Simulation summary

r2SCAN+rVV10 gives OsInGa2 in #31 a net magnetic moment of 0.0 μB per atom.
r²SCAN predicts that PtIn in P213 has a calculated band gap of 0.0 eV.
the study of adsorption in HSE06+D4 (starting from r2SCAN's structures) predicts that a MgAg6Al2(310) slab in #71 has an adsorption energy of O by HSE06+D4 of 0.15 eV.
r²SCAN predicts that a EuMn2AsN(112) slab in #63 (remark: on (112), N next to Mn, H to N) has an energy of NH3's fragments side by side in r2SCAN of -1.57 eV.
r²SCAN predicts that BeGeN2 in #122 has a density of 4.95 g/cm³, an energy above competing phases of -158 meV/atom and a cohesive energy of 5.07 eV/atom.
r²SCAN predicts that FePdP in #189 has a density of 8.39 g/cm³, an energy above competing phases of 50 meV/atom, a cohesive energy of 4.44 eV/atom and a states at Fermi level of 0.47 per eV per atom.
HSEsol predicts that CdZn3Te4 in P-43m has a calculated least direct gap of 1.96 eV, a density of 5.78 g/cm³ and an energy above competing phases of 9 meV/atom.
As measured, Ca3N2 (α, anti-bixbyite, Ia-3) has a band gap of 1.55 eV. HSE gives Ca3N2 in #12 a calculated band gap of 2.1 eV.
HSE06, as a correction to r2SCAN+rVV10 predicts that a K5SbSe4(130) slab in #36 (remark: a learned potential puts a cut that couldn't be used 0.07 J/m² lower) has an ionisation energy by HSE06 of 4.00 eV and an electron affinity by HSE06 at the most stable face of 2.07 eV.
r²SCAN predicts that a Ni2IrPt(0001) slab in #166 has a surface energy of 1.0 J/m².
r²SCAN predicts that Ag8In3O6 in #147 has a formation energy of -0.8 eV per atom.
r²SCAN gives a Nb5C4H(001) slab in #87 an adsorption energy of H by r2SCAN of 0.05 eV, an adsorption energy of NH2 by r2SCAN of -0.62 eV and an adsorption energy of H less that of NH2 by r2SCAN of 0.67 eV.
r2SCAN+rVV10 predicts that Be8Se9 in #15 has a net magnetic moment of 0.0 μB per atom.
r2SCAN+rVV10 gives a Sr2La5O3N4(001) slab in #139 a work function of 2.4 eV.
r²SCAN gives AgCu4ZnO8 in I-4m2 a bulk modulus of 172 GPa.
r²SCAN gives Ru2Ga2Al in #139 a bulk modulus of 192 GPa.
r2SCAN+rVV10 predicts that Ga2Al7As9 in #185 has a net magnetic moment of 0.0 μB per atom.
r²SCAN gives a LiCaMgSiN3(110) slab in #12 a surface energy of 1.4 J/m².
HSE predicts that (NH4)2MgRuF6 in I4/m has a calculated band gap of 3.7 eV.
r2SCAN+rVV10 gives Mg4In4SiTe12 in #5 a shear modulus of 13 GPa and a Young's modulus of 34 GPa.
r²SCAN gives W3Al5B in #63 a shear modulus of 100 GPa and a Young's modulus of 254 GPa.
r²SCAN predicts that CaCo2Pt10Sn3 in #123 has a volume of 16 Å³ per atom.
r²SCAN predicts that Te20O41 in #1 has a volume of 16 Å³ per atom.
r2SCAN+rVV10 predicts that Ba2La2Bi3 in #198 has a density of 7.38 g/cm³, an energy above competing phases of 76 meV/atom, a cohesive energy of 4.08 eV/atom and a states at Fermi level of 0.71 per eV per atom.
r²SCAN gives a NaMoO3(211) slab in #221 an adsorption energy of whole H2 in r2SCAN of -0.11 eV.
r2SCAN+rVV10 predicts that an Os2TaAl(331) slab in #225 has a work function of 4.7 eV.
r²SCAN predicts that an In8Ga3AlAs12(-331) slab in #1 has a surface energy of 0.6 J/m².
r2SCAN+rVV10 predicts that Rh3SbTe2 in #63 has a volume of 20 Å³ per atom.
HSE06+D3 gives Ge2As2S6ClF in P-1 a calculated least direct gap of 3.35 eV, a calculated band gap with spin-orbit coupling of 3.33 eV, a density of 3.21 g/cm³ and an energy above competing phases of 34 meV/atom.
r²SCAN gives 6H-perovskite Ba3TiIr2O9 a largest atomic moment of 0.48 μB, a magnetisation of 0.12 T, a size of the spin polarisation at Fermi level of 95 % and a lead of parallel spins over the best other order of 6 meV per magnetic atom.
r²SCAN gives a Ti2Ir2PtZn(311) slab in #65 a work function of 4.6 eV.
r²SCAN predicts that Hf2Pd4Pt9 in #193 has a formation energy of -0.6 eV per atom.